Simulation summary

Crystal & Space group & System & Method & Remark & Result \\
\hline
wurtzite aluminium nitride & #186 & pair made of Al-site Ge and a native N interstitial, charge -1, spin 1/2, about Cs symmetry, nucleus: N with 1 N at 1.47 Å, 1 Ge at 1.79 Å and 3 Al at 2.02 to 2.18 Å, part of the defect, 1.79 Å from the atom with the most spin & r2SCAN on HSE06 geometries & this charge is never the stable one; in a test radical the isotropic part was over 25% off the all-electron value & isotropic ¹⁴N hyperfine coupling a -5.27 MHz; axial ¹⁴N hyperfine coupling b (A∥ = a + 2b) 0.34 MHz \\
wurtzite gallium mononitride & #186 & pair made of Ga-site Al and Ga-site Ca, charge 0, spin 1/2, about C1 symmetry, nucleus: N with 3 Ga at 1.96 to 1.98 Å and 1 Ca at 2.26 Å, with the most spin & r2SCAN on HSE06 geometries & in a test radical the isotropic part was over 25% off the all-electron value & isotropic ¹⁴N hyperfine coupling a 42.3 MHz; axial ¹⁴N hyperfine coupling b (A∥ = a + 2b) 30.1 MHz \\
h-boron nitride & #194 & pair made of B-site C and N-site C, at the measured lattice, charge -1, spin 1/2, about C2v symmetry, nucleus: N with 1 C at 1.42 Å and 2 B at 1.44 to 1.46 Å, 1.42 Å from the atom with the most spin, mean of 2 alike & DD-PBE0 on HSE06 geometries & - & isotropic ¹⁴N hyperfine coupling a -6.94 MHz; axial ¹⁴N hyperfine coupling b (A∥ = a + 2b) 0.08 MHz; quadrupole coupling eQVzz/h of ¹⁴N 1.80 MHz; net spin on the atom (in its Voronoi cell) 0.009 electrons \\
beta-Si3N4 & P63/m & B on Si's site next to Mg on Si's site, charge 0, spin 1/2, about C1 symmetry, nucleus: N with 1 N at 1.44 Å and 3 Si at 1.88 to 2.03 Å, 1.44 Å from the atom with the most spin & PBEsol on HSE06 geometries & - & isotropic ¹⁴N hyperfine coupling a -2.43 MHz; axial ¹⁴N hyperfine coupling b (A∥ = a + 2b) 3.15 MHz; quadrupole coupling eQVzz/h of ¹⁴N 3.55 MHz; net spin on the atom (in its Voronoi cell) 0.056 electrons \\